the gas-phase dissociative electron attachment e⁻ + SnCl(OMe) → SnCl + OCH3⁻ by r²SCAN-D4//ωB97X-D3(BJ) (remark: not checked against measurements) -> thermodynamic threshold energy at 0 K 1.92 eV
a stack of MoS2, WS2 and WS2 (bottom to top) in AbA BcB CbC stacking, sites lettered from the bottom, anions in capitals, strained to a common lattice by r²SCAN+rVV10 (remark: not checked against measurements) -> CBM weight on layer 2 from the bottom 0.00 %, CBM weight on layer 3 from the bottom 0.00 %
loss of one H atom from adsorbed NH3 to the Ru(10-15) surface, leaving NH2* and H*, at an oxygen precoverage of 8.9 atoms per nm², lateral cell area: 1.35 nm² by harmonic transition-state theory on optB88-vdW//rev-vdW-DF2 (remark: the same calculation in rev-vdW-DF2 missed its lab check on clean surfaces' barriers; the layer rearranges into a higher form than its reference, and a lower one may exist; the barrier may be too high, as the path starts above the reactants' lowest state; the search may have missed a lower arrangement of the layer) -> lg(k_fwd/s⁻¹) at 200 °C -3.6, lg(k_fwd/s⁻¹) at 300 °C -0.7, lg(k_fwd/s⁻¹) at 400 °C 1.4, 300 °C reverse rate constant per site at unit coverages, log10(k/s⁻¹) 3.8
amorphous Ga-Zn mixed oxide with a molar Ga-to-Zn ratio of 1:1, Zn atom (neighbours O at 1.94, 1.95 and 1.96 Å; nearest metal Ga at 2.71 Å; 2.39 Å from the defect) at an O vacancy holding two H (charge +1; as H2; the missing O was bonded to 2 Ga and 2 Zn; nearest metals Ga at 1.9 Å, Zn at 2.4 Å, Zn at 3.0 Å, Zn at 3.0 Å and Ga at 3.1 Å) by HSE06 on r²SCAN geometries (remark: a learned potential made the glass; this form is never the stable one in HSE06) -> N_s↑ − N_s↓ in the atom's PAW sphere 0.030 electrons, p-electron spin moment of the atom within its PAW sphere 0.027 electrons, d component of the site-projected spin magnetisation (PAW sphere) 0.013 electrons